Calculated properties

Formula, Space group, System, Method, Formation energy of the ionised silicon dopant for a Fermi level at the conduction band edge [eV]
Ga2Te3, C2221, Si_Ga center, "derived from HSE06, and from a hydrogen-like model (on r2SCAN+rVV10's band mass), and from the study of a defect (r2SCAN+rVV10, against HSE06's band edges)", 1.04